First-principles data

DFT-r2SCAN predicts that c-trizirconium tetranitride (+1% biaxial strain parallel to (110), zero out-of-plane strain) (remark: without LO-TO splitting) has a highest Γ-point phonon frequency of 670 1/cm.
DFT-HSE06 gives scandium orthotantalate [C2/c] a calculated direct gap E_g,dir of 5.601 eV.
PBEsol+DMFT predicts that AlCuNi₂ [I4/mmm] has a calculated E_gap of 0.00 eV.
DFT-PBEsol gives SrAgPt2Sn [I-4m2] (on the lattice of SrMgPt2Sn) a resistivity ρ at 300 K of 19.4 μΩ-cm.
HSE12 gives Zr₃BN [R32] an electronic density of states near the Fermi level (within about 0.2 eV) of 0.430 states/eV per atom.
DFT-r2SCAN gives SnGaNaO₄ [I4̄] a directionally averaged lattice thermal conductivity κ_L at 300 K of 3.735 W/(m·K), a basal-plane (⊥ c) lattice thermal conductivity at T = 300 K of 3.903 W/(m·K), a c-axis component of the lattice thermal conductivity tensor at 300 K of 3.397 W/(m·K) and an average lattice thermal conductivity of the isotopically pure crystal at 300 K of 3.751 W/(m·K).
PET-MAD-S 1.6 (machine-learned potential) predicts that HfSc₂Zn [P4/mmm] has a formation energy from the elements of -0.18 eV per atom.
DFT-r2SCAN predicts that Al3InS2Se4 [P1] has an average electronic part of the relative permittivity of 5.315 and a directionally averaged long-wavelength refractive index of 2.305.